Simulation summary

According to LAK on r2SCAN geometries, a Ga atom (bonded to 4 O; 3.52 Å from the defect) at an O vacancy holding one H (charge -1; as H on metal; the missing O was bonded to 1 In, 1 Ga and 1 Zn; nearest metals Ga at 1.8 Å, Zn at 1.9 Å, In at 2.6 Å, Ga at 2.8 Å and Ga at 3.4 Å) in amorphous InGaZnO4 of low density (5.53 g/cm³) (remark: such values missed their lab check; a learned potential made the glass; metals trap two of the electrons, and in HSE06 such forms are almost never as stable as charge +1) has a C_Q(⁷¹Ga) of -14.0 MHz.